Simulation summary

Within LDA on r2SCAN geometries, 1/2[110](001) slip in BeSe (F-43m) (slip between atomic layers separated by 1.29 Å) (remark: not checked against measurements) is found to have a unstable stacking fault energy (relaxed only along the normal) of 2735 mJ/m².
Within PBEsol on r2SCAN geometries, 1/2[1-11](110) slip in AlRu (Pm-3m) (3% out-of-plane tensile strain, with work against the resulting constant stress counted in the energy) (remark: not checked against measurements) is found to have a unstable stacking fault energy (also relaxed sideways) of 816 mJ/m².
1/2[1-10](111) slip in GaSb (F-43m) (on the shuffle plane, hole density n_h = 2×10²⁰ /cm³ (free carriers)) was studied in PBEsol on r2SCAN geometries (remark: not checked against measurements), where its unstable stacking fault energy (relaxed only along the normal) equals 883 mJ/m².
Within PBEsol on r2SCAN geometries, slip by 1/6[11-2] on (111) in AlSb (F-43m) (in the glide set, beside an intrinsic fault, as in twinning) (remark: not checked against measurements) is found to have a unstable stacking fault energy (relaxed only along the normal, relative to the perfect crystal) of 1105 mJ/m² and a fault energy after the whole slip (relaxed only along the normal, relative to the perfect crystal) of 20.6 mJ/m².
1/6[11-2](111) slip in BN (F-43m) (glide-set plane, 2% in-plane biaxial compression) was studied in PBEsol on r2SCAN geometries (remark: not checked against measurements), where its unstable stacking fault energy (relaxed only along the normal) equals 4139 mJ/m² and its fault energy after the whole slip (relaxed only along the normal) equals 121 mJ/m².
1/2[1-11](110) slip in Ta (Im-3m) (3% compressive strain normal to the plane, including the work done against the constant normal stress) was studied in r2SCAN (remark: not checked against measurements), where its unstable stacking fault energy (relaxed only along the normal) equals 894 mJ/m², its fraction of the slip at the energy's maximum (relaxed only along the normal) equals 0.5 and its greatest restoring stress (relaxed only along the normal) equals 9.94 GPa.
1/2[1-10](111) slip in ZnS (F-43m) (shuffle-set slip, ε_zz = +3% (z along the slip-plane normal), with the work term for the corresponding constant stress) was studied in PBEsol on r2SCAN geometries (remark: not checked against measurements), where its unstable stacking fault energy (relaxed only along the normal) equals 928 mJ/m².
Within LDA on r2SCAN geometries, 1/2[1-10](111) slip in AlAs (F-43m) (on the shuffle plane, hole density n_h = 10×10²⁰ /cm³ (free carriers)) (remark: not checked against measurements) is found to have a unstable stacking fault energy (relaxed only along the normal) of 982 mJ/m².